Simulation summary

[r2SCAN+rVV10] tetragonal CaLa₂BiN (P4/mmm, No. 123): B0 = 71 GPa
[r²SCAN] trigonal InGaIrO₆ (P-31c, No. 163): B0 = 176 GPa
[r²SCAN] RhIr2Pt (P4mm): B0 = 322 GPa
[r²SCAN] SrRh4Zn8 (I4/mmm): B0 = 117 GPa
[r²SCAN] cubic Hf₂C (Fd-3m, No. 227): B0 = 153 GPa
[r2SCAN+rVV10] CsScUSe5 (Cmcm): B0 = 34 GPa
[r²SCAN] CaZrCu4Al2 (P-6m2): B0 = 82 GPa
[r²SCAN] cubic Mg₂Pd₂₁P₆ (Fm-3m, No. 225): B0 = 168 GPa
[r²SCAN] CrPd6Pt (P4/mmm): B0 = 187 GPa
[r²SCAN] Mg3Rh2Ga2 (R-3m): B0 = 92 GPa
[r²SCAN] Mg3Rh2Zn4 (C2/m): B0 = 103 GPa
[r²SCAN] monoclinic BaSeO₄ (P2₁/c, No. 14): B0 = 52 GPa
[r²SCAN] FeRh3Zn2 (P4/mmm): B0 = 203 GPa
[r²SCAN] tetragonal MgHf₃Pd₁₂ (P4/mmm, No. 123): B0 = 176 GPa
[r²SCAN] tetragonal HfZrCu₂ (P4/mmm, No. 123): B0 = 129 GPa
[r²SCAN] monoclinic La₃B₂N₃ (P2/m, No. 10): B0 = 110 GPa